DFT results

Calculations on the (110) surface of TiCo2Al3 (P4/mmm) (4.0 Å film) with MACE-MPA-0 (machine-learned potential) yield an E_surf of 1.9 J/m2.
With HISS, we obtain for a neutral Li interstitial in V3O7 (Pmmn) (40-atom cell) a calculated energy gap between occupied and unoccupied states of 1.440 eV, a total spin magnetic moment of the cell of 5 μB and a largest local spin magnetic moment μ_spin of 0.787 μB.
With M06-SX, we obtain for a neutral S vacancy (site 3 of 4) in HgZn2S3 (Pmm2) (48-atom cell) a calculated width of the largest electronic gap close to E_F of 2.699 eV and a calculated energy gap between occupied and unoccupied states of 2.699 eV.
With PBEsol, we obtain for a Cu_Ga center (site 1 of 2) in hexagonal Ga2S3 (P61) (1 in 12) a substitution energy E_sub of 2.0 eV.
With PBEsol, we obtain for Pt1 Si1 Ta1 (Pnma) a mean atomic volume of 15 Å3/atom.
With TM, we obtain for V2Mo2S4TeSe3 (Pm) (remark: doubtful: it includes the strain energy of another functional's geometry) an excess enthalpy over a mechanical mixture of R3m VMoS2Te2 and R3m VMoS2Se2 of 3.289 meV/atom.
Calculations on an isolated sheet of Cl1 Hg1 Te1 (P-1) (1 layer) with evGW0@r2SCAN yield a calculated minimum direct band gap of 3.318 eV.
Calculations on the (001) face of B12 Pu1 (Fm-3m) (7.4 Å film) with r2SCAN yield an electronic DOS in a window of about ±0.2 eV centered on the Fermi energy of 0.178 states/eV per atom, a spin polarization P close to the Fermi level of 3.86 % and a largest local spin magnetic moment μ_spin of 4.844 μB.
With r2SCAN, we obtain for Br11 I1 Pb2 Th2 (P1) a highest Γ-point phonon frequency of the simulation cell of 204.0 cm-1 and an excess enthalpy over a mechanical mixture of P-31c ThPbI6 and P-31c ThPbBr6 of 1.686 meV/atom.
With r2SCAN, we obtain for the (010) face of H1 K1 Sn1 (P21/m) (13.7 Å film) a valence band maximum below the vacuum level of 2.9 eV.
Calculations on a neutral V_Cd center in Cd6 Mg1 Se8 Zn1 (I-4m2) (32-atom cell) with r2SCAN+D3(BJ)-ATM (remark: doubtful: the moment doesn't fit the electron count, so bands are partly filled on this k-mesh) yield a total spin magnetic moment of the cell of 1.25 μB and a largest local spin magnetic moment μ_spin of 0.210 μB.
Calculations on the (100) face of Cu1 Ge1 Si1 Ti1 (P4/nmm) (9.0 Å film) with PBEsol yield an E_surf of 2.1 J/m2.